Formula; Case; Method; Remark; Defect level (+2/+1) above EV of 4H-SiC [eV]; Defect level (+1/0) above EV of 4H-SiC [eV]
interstitial C near the interface of nitrided SiO2 on the polar faces of 4H-SiC; 5.5 Å into the amorphous SiO2 from interface 1, the Si face, (0001), of 4H-SiC against nitrided SiO2, bonded to 1 O + 1 Si at charge +2, bonded to 1 O + 2 Si at charge -1; HISS; "one site in one model; a metastable level in HSE06; includes a wider rearrangement of the stack; the same calculation in HSE06 missed its lab check"; 1.01; 0.57